Simulation summary

Task: estimate the r²SCAN + spin-orbit coupling result for Mn3Rh4Si (space group I4/mmm).
Answer: orbital moments (spins along c, Rh) 0.002 μB and orbital moments (spins along a, Rh) 0.005 μB

Task: estimate the r²SCAN + spin-orbit coupling result for FePt9Sn2 (space group P4/mmm).
Answer: magnetic anisotropy constant 0.24 MJ/m³ and magnetic anisotropy energy 0.29 meV per magnetic atom

Task: estimate the r²SCAN result for Au2Al2Sn (space group P63/mmc).
Answer: lowest plasmon 13.67 eV and width of hyperbolic range 0.00 eV

Task: estimate the r²SCAN with HSE06 band edges result for Mn incorporated on the Ga sublattice (Mn_Ga) in ordered GaAs0.25P0.75 (space group P-43m) (in the growth environment that most promotes this defect).
Answer: formation energy with Fermi level in mid gap 0.67 eV

Q: What does r²SCAN give for LaSbO (space group I4/mmm)?
A: The daylight through a 10 nm film is 56 %.

Task: estimate the r²SCAN result for SrCa2Au2 (space group P4/mbm).
Answer: field gradient Vzz (Au) 15.4 ×10²¹ V/m², field gradient's asymmetry (Au) 0.58, quadrupole coupling size (Au) 203 MHz and highest NQR line (Au) 107 MHz

Q: What does r²SCAN give for MnRhPtIn (space group I-4m2)?
A: The field gradient Vzz (Pt) is 14.7 ×10²¹ V/m² and the field gradient's asymmetry (Pt) is 0.00.

Task: estimate the r²SCAN + spin-orbit coupling result for MnPt4Al3 (space group R-3m).
Answer: magnetic anisotropy constant -0.52 MJ/m³ and magnetic anisotropy energy -0.38 meV per magnetic atom

Q: What does r²SCAN+U shifted to the HSE06 gap give for Mn12O7F17 (space group P1)?
A: The direct absorption at 589 nm is 9.1 per μm.

Q: What does r²SCAN + spin-orbit coupling give for HfZr2Se6 (space group P-3m1) (remark: The undoped crystal's own electrons and holes change the coefficient by 10 μV/K or more up to 10¹⁸ per cm³ at 600 K and up to 10¹⁹ at 900 K, and the second set's often at heavier doping and lower temperature too. Those values hang on the gap, and on giving electrons and holes the same relaxation time. r2SCAN usually makes a gap too narrow. HSE06 gives these bands a gap of 0.82 eV)?
A: The undoped Seebeck coefficient (900 K) is 4 μV/K.

Task: estimate the HSE06 result for an In vacancy defect (v_In) in Sr2InTaO6 (space group I4/m) (remark: The perfect crystal gains by a distortion that a defect or a carrier set off in another calculation, so it is probably unstable at 0 K, and these numbers are for the undistorted form).
Answer: transition level above valence band (+3/+1) 1.04 eV

Task: estimate the r²SCAN + spin-orbit coupling result for CrCo2ZnC (space group P4/mmm).
Answer: orbital moments (spins along a, Zn) -0.002 μB

Task: estimate the r²SCAN with HSE06 band edges result for Si incorporated on the vanadium sublattice (Si_V) in ScVO2(SeO3)2 (space group P21/c) (in the growth environment that most promotes this defect).
Answer: formation energy with Fermi level in mid gap 3.02 eV

Task: estimate the G0W0 from PBE result for BaCuSeF (space group P4/nmm) (on the r2SCAN structure).
Answer: calculated least direct gap 2.81 eV
When it is measured, the band gap is 3.0 eV (298 K, bulk sample, undoped).

Q: What does r²SCAN give for Au-197 Moessbauer spectrometry of MgAuZn2 (space group I-4m2)?
A: The quadrupole splitting (Au) is -0.50 mm/s, the field gradient Vzz (Au) is -4.73 ×10²¹ V/m² and the field gradient's asymmetry (Au) is 0.00.

Q: What does GW (G0W0 from r²SCAN) give for LaCuS2 (space group P21/c)?
A: The calculated band gap is 2.24 eV.

Q: What does r²SCAN + spin-orbit coupling give for Fe2PdPt9 (space group P4/mmm)?
A: The orbital moments (spins along c, Fe) is 0.086 μB, the orbital moments (spins along c, Pd) is -0.011 μB, the orbital moments (spins along a, Fe) is 0.074 μB and the orbital moments (spins along a, Pd) is -0.028 μB.

Q: What does r²SCAN give for Ba4AlGe3 (space group Pmm2)?
A: The field gradient Vzz (Al) is 1.41 ×10²¹ V/m², the field gradient's asymmetry (Al) is 0.74, the quadrupole coupling size (Al) is 4.99 MHz and the highest NQR line (Al) is 1.38 MHz.

Task: estimate the r²SCAN + spin-orbit coupling result for ScMnC (space group C2/m).
Answer: orbital moments (spins along [0.80 0 1], Mn) 0.004 μB, orbital moments (spins along [0.80 0 1], C) -0.001 μB, orbital moments (spins along [−0.41 0 1], Mn) 0.003 μB and orbital moments (spins along [−0.41 0 1], C) -0.002 μB

Task: estimate the r²SCAN + spin-orbit coupling result for VMnRuGa (space group F-43m).
Answer: magnetic anisotropy constant 0.77 MJ/m³ and magnetic anisotropy energy 0.13 meV per magnetic atom

Task: estimate the PBE0 result for orthorhombic VIr.
Answer: formation energy -0.79 eV per atom

Task: estimate the HSE06 + spin-orbit coupling result for beta-Ca3N2.
Answer: undoped carriers of each sign (900 K) 4.3e+15 per cm³

Q: What does r²SCAN+rVV10 give for K4AuOBr (space group Cmcm)?
A: The field gradient Vzz (Au) is -0.38 ×10²¹ V/m², the field gradient's asymmetry (Au) is 0.26, the quadrupole coupling size (Au) is 4.97 MHz and the highest NQR line (Au) is 2.51 MHz.

Task: estimate the r²SCAN with HSE06 band edges result for Co incorporated on the Hf sublattice (Co_Hf) in ordered Hf0.75Zr0.25O2 (space group I-42m) (Wyckoff 4d, x = 0, y = 0.5, z = 0.25, most favourable chemical potentials for this defect) (remark: further charges may be stable).
Answer: formation energy with Fermi level at valence band top (charge -3) 11.72 eV

Task: estimate the r²SCAN result for SrRu2IrGa4 (space group R-3m).
Answer: field gradient Vzz (Ir) -5.01 ×10²¹ V/m², field gradient's asymmetry (Ir) 0.00, quadrupole coupling size (Ir) 98.8 MHz and highest NQR line (Ir) 49.4 MHz

Q: What does HSE06 give for Sr4PS2 (space group Cmcm)?
A: The calculated band gap is 0.63 eV.

Task: estimate the r²SCAN result for Ir-193 Moessbauer spectrometry of NiIrSi2 (space group Pmm2).
Answer: quadrupole splitting (Ir) -2.30 mm/s, field gradient Vzz (Ir) -13.5 ×10²¹ V/m² and field gradient's asymmetry (Ir) 0.81

Q: What does r²SCAN + spin-orbit coupling give for MgMnSn4 (space group I4/mcm)?
A: The magnetic anisotropy constant is 1.12 MJ/m³ and the magnetic anisotropy energy is 0.97 meV per magnetic atom.

Task: estimate the HSE06 + spin-orbit coupling result for valence-band holes in Cs2Hg3Sn2S8 (space group P-1).
Answer: highest power factor over relaxation time (600 K) 18 ×10¹⁰ W/(m K² s) and highest power factor over relaxation time (900 K) 23 ×10¹⁰ W/(m K² s)

Task: estimate the r²SCAN shifted to the HSE06 gap result for Cs2PtC2 (space group P-3m1).
Answer: direct absorption at 589 nm 18 per μm

Task: estimate the HSE06 result for Nb on Th's site in Ca2ThSi8O20 (space group I422).
Answer: transition level above valence band (0/-1) 5.33 eV and transition level below conduction band (0/-1) 1.46 eV

Q: What does r²SCAN + spin-orbit coupling give for HfTi2MnCo8 (space group R3m)?
A: The orbital moments (spins along c, Mn) is 0.012 μB, the orbital moments (spins along a, Hf) is -0.025 μB and the orbital moments (spins along a, Mn) is 0.014 μB.